Pt2HfS2Se4 (P-3m1, No. 164), at the lattice parameters of TiPt2S2Se4 / N12-SX / calculated band gap: 0.25 eV
Pb2HfCaO6 (F-43m, No. 216) / HSE06 hybrid DFT / calculated band gap: 4.26 eV